DFT results

With r2SCAN+rVV10, we obtain for AgNaCl4 [P21/c] a magnetic moment of 0.00 μB per atom.
With DFT-r2SCAN, we obtain for ZrNb3N4 [Pm-3m] a calculated band gap of 0.00 eV.
Calculations on Mo2ScBi3O12 [C2/c] with DFT-HSE06 yield a calculated least direct gap of 3.91 eV and a calculated band gap with spin-orbit coupling of 3.71 eV.
With r2SCAN+rVV10, we obtain for InSb4Se7 [P-3m1] a formation energy of -0.30 eV per atom.
Calculations on DyAuIn [P-62m] with Meep, on r2SCAN yield a wire-grid extinction ratio at 193 nm of 14.3 dB and a wire-grid transmittance at 193 nm of 26 %.
Calculations on the (001) face of V3AlO9 [C2/c] with DFT-r2SCAN yield a surface energy of 0.60 J/m².
With DFT-PBEsol, we obtain for CuLiGe [P-6m2] a resistivity at 300 K of a square wire 8 nm wide of 19.0 μΩ cm.
With r2SCAN+rVV10, we obtain for ullmannite-type PdSbS [P213] a volume of 20.0 Å³ per atom.
Calculations on Sc3BiTe2 [R-3m] with r2SCAN with the coupling to phonons yield a Sommerfeld coefficient γ in r2SCAN of 7.78 mJ/(mol K²).
With r2SCAN+rVV10, we obtain for In4CdSb4S [R3m] a density of 5.51 g/cm³, an energy above competing phases of 36 meV/atom and a cohesive energy of 2.90 eV/atom.
With strained cells' levels (r2SCAN, without spin-orbit coupling), we obtain for CuPt-ordered Ga0.5Al0.5As [R3m] an electrons' deformation potential of 6.1 eV.
With DFT-r2SCAN, we obtain for WTh3N6 [Cmc21] a lattice thermal conductivity along a at 300 K by the Boltzmann equation in r2SCAN of 5.04 W/(m K), a lattice thermal conductivity along b at 300 K by the Boltzmann equation in r2SCAN of 3.84 W/(m K), a lattice thermal conductivity along c at 300 K by the Boltzmann equation in r2SCAN of 6.56 W/(m K), a free path beyond which half of the heat is carried at 300 K by the Boltzmann equation in r2SCAN of 77.3 nm, a mean lattice thermal conductivity with one isotope of each element at 300 K by the Boltzmann equation in r2SCAN of 5.15 W/(m K) and a share of the heat-carrying phonons' scattering that is by four-phonon collisions at 300 K by the Boltzmann equation in r2SCAN of 5.0 %.
With DFT-r2SCAN, we obtain for Al3Zr3C [Fd-3m] a bulk modulus of 135 GPa.
With anisotropic Eliashberg theory in r2SCAN, we obtain for NbTi4C4 [I4/m] a superconducting temperature by anisotropic Eliashberg theory in r2SCAN of 2.1 K.
With DFT-r2SCAN, we obtain for VHfSi [I4/mmm] a shear modulus of 77 GPa and a Young's modulus of 198 GPa.
With DFT-r2SCAN, we obtain for Li2ZnNb4O12 [P1] a shear modulus of 65 GPa and a Young's modulus of 165 GPa.
Calculations on Mg3V2O8 [Cmce] with DFT-r2SCAN yield a lattice thermal conductivity in its best direction at 300 K by the Boltzmann equation in r2SCAN of 10.59 W/(m K).
Calculations on BiBaSe2F [P4/nmm] with optB86b-vdW yield a density of 6.43 g/cm³ and an energy above competing phases of 31 meV/atom.
With DFT-PBEsol, we obtain for CuAlTe2 [I-42d] (temperature: 300) a lattice thermal conductivity along c at 300 K by the Boltzmann equation in PBEsol of 11.64 W/(m K). Experiment gives CuAlTe2 (I-42d) a thermal conductivity of 0.032 W/(cm K) (chalcopyrite).
With Ziman's formula (on r2SCAN's electron-phonon coupling, with PBEsol's spin-orbit correction), we obtain for Th2AsTe [R-3m] (spin-orbit: if heavy) a rise of the phonon-limited resistivity with temperature at 300 K in r2SCAN, with any correction for spin-orbit coupling of 0.342 % per K.
Calculations on the (151) face of GaTiGe [Cmcm] with DFT-r2SCAN yield a work function of 4.09 eV.
Calculations on InHg2AgSe4 [I-42m] (temperature: 300, grain: 20) with Boltzmann equation in r2SCAN+rVV10 yield a mean width of the phonons, as a share of their frequency, at 300 K by the Boltzmann equation in r2SCAN of 10.29 %.
Calculations on Ca3Mo2O7 [Cc] with r2SCAN+U yield a calculated Kane energy of the transition across the least direct gap of 0.00 eV, a calculated height of the onset of absorption above the band gap of 0.16 eV, a birefringence at 589 nm of 1.774 and a refractive index at 589 nm of 1.63.
With DFT-r2SCAN, we obtain for the (210) face of BiSc2Te [Pbcm] a surface energy of 0.75 J/m².